DFT results

Formula & Space group & System & Theory & Mean Fermi velocity [×10⁵ m/s] \\
\hline
Li2CuAs & P63/mmc, No. 194 & r2SCAN structure & GGA-PBEsol & 6.52 \\